rubidium thallium sulfide (RbTlS₅) [Cm], chlorine incorporated on the sulfur sublattice (site 3 of 3), 1/20 substitution by HSE06 -> substitution energy 0.15 eV
intermetallic MgLa₄Ru [F4̄3m], manganese incorporated on the ruthenium sublattice, 1/4 substitution by PBEsol (remark: doubtful) -> substitution energy 1.48 eV
Ag₄TeO₄S [P2₁3], arsenic incorporated on the oxygen sublattice (site 2 of 2), 1/16 substitution by rMS-RPBEl (remark: doubtful: it includes the strain energy of another functional's geometry) -> substitution energy 3.02 eV
Pd3NiGa4 [R3], Au substituting for Ni, 1 in 4 by HSE06 (remark: doubtful: it includes the strain energy of another functional's geometry) -> substitution energy 0.02 eV
Na2ThF6 [P321], O substituting for F (3-fold site), 1 in 18 by PBEsol -> substitution energy 4.18 eV
K3ZnF6 [I4/m], Sr substituting for K (8-fold site), 1 in 9 by PET-MAD-S 1.6 (machine-learned potential) -> substitution energy -5.56 eV
smirnite (Bi₂TeO₅), phosphorus incorporated on the bismuth sublattice (3-fold site), 1/8 substitution by rVV10 -> substitution energy -0.64 eV
magnesium carbide (MgC₂) [P4₂/mnm], titanium incorporated on the magnesium sublattice, 1/16 substitution by PBEsol -> substitution energy 0.22 eV
famatinite Cu₃SbS₄, bismuth incorporated on the antimony sublattice, 1/4 substitution by LDA (remark: doubtful: it includes the strain energy of another functional's geometry) -> substitution energy 0.20 eV
cubic perovskite CsSrF₃, barium incorporated on the strontium sublattice, 1/8 substitution by PBEsol -> substitution energy 0.64 eV
breyite (CaSiO₃), palladium incorporated on the silicon sublattice (site 2 of 3), 1/6 substitution by HSE06 -> substitution energy 10.32 eV
scandium copper zirconium selenide (ScCuZrSe₄) [Imma], titanium incorporated on the scandium sublattice, 1/4 substitution by PET-OMat-S (machine-learned potential) -> substitution energy 1.40 eV
C14 Laves phase Na2Ba [P63/mmc], Mg substituting for Na (site 1 of 2), 1 in 24 by HSE06 -> substitution energy 0.09 eV
intermetallic BaIrGa₆ [P4/mmm], potassium incorporated on the barium sublattice, 1/4 substitution by LDA -> substitution energy 1.72 eV
SrGa2Al6 [P4/mmm], Si substituting for Al (site 2 of 3), 1 in 24 by WC (remark: doubtful: it includes the strain energy of another functional's geometry) -> substitution energy 0.49 eV
iridium silicide (Ir₂Si) [Pnma], cobalt incorporated on the silicon sublattice, 1/8 substitution by MACE-MPA-0 (machine-learned potential) -> substitution energy 2.20 eV
rock-salt CdSe, bismuth incorporated on the cadmium sublattice, 1/16 substitution by PBEsol (remark: doubtful) -> substitution energy -0.22 eV
A15 Cr₃Si, iridium incorporated on the chromium sublattice, 1/24 substitution by AM05 (remark: doubtful: it includes the strain energy of another functional's geometry) -> substitution energy 0.63 eV
rubidium telluride (RbTe) [Pbam], barium incorporated on the rubidium sublattice, 1/16 substitution by MACE-MPA-0 (machine-learned potential) -> substitution energy -1.35 eV
InGa2Al3As6 [R3], Se substituting for As (site 2 of 4), 1 in 24 by r2SCAN (remark: doubtful) -> substitution energy 0.50 eV
tantalum vanadium telluride (TaV₃Te₈) [P6̄m2], arsenic incorporated on the tellurium sublattice (site 4 of 4), 1/24 substitution by r2SCAN+D3(BJ) -> substitution energy 0.55 eV
lanthanum titanium aluminum germanide (LaTiAlGe₂) [I4̄m2], vanadium incorporated on the titanium sublattice, 1/5 substitution by r2SCAN -> substitution energy 0.61 eV
ordered Ga₀.₈₇₅Al₀.₁₂₅As [Fmm2], indium incorporated on the gallium sublattice (site 2 of 3), 1/14 substitution by BEEF-vdW (remark: doubtful: it includes the strain energy of another functional's geometry) -> substitution energy 0.40 eV
TiAu2 [I4/mmm], Rh substituting for Ti, 1 in 9 by LDA (remark: doubtful: it includes the strain energy of another functional's geometry) -> substitution energy 2.20 eV